a-HfO₂ on a-InGaZnO₄, O vacancy with added 2 H (charge +2; 5.1 Å into the amorphous InGaZnO4 from the interface; nearest its centre are H at 1.3 Å, H at 1.4 Å and O at 1.8 Å) in a stack
functional: PBEsol on HSE06 geometries
remark: atoms' shifts narrowly missed their lab check; one small model of the interface; includes a wider rearrangement of the stack; the passivant doesn't stay bonded at the defect
initial-state Zn 2p binding-energy shift caused by the defect (one atom 2.6 Å from the defect's centre): 0.58 eV
initial-state Ga 2p binding-energy shift caused by the defect (one atom 2.9 Å from the defect's centre): 0.55 eV
initial-state O 1s binding-energy shift caused by the defect (one atom 3.2 Å from the defect's centre): 0.37 eV
initial-state In 3d binding-energy shift caused by the defect (one atom 3.3 Å from the defect's centre): 0.71 eV
initial-state O 1s binding-energy shift caused by the defect (one atom 3.3 Å from the defect's centre): 0.25 eV
initial-state Zn 2p binding-energy shift caused by the defect (one atom 3.5 Å from the defect's centre): 0.36 eV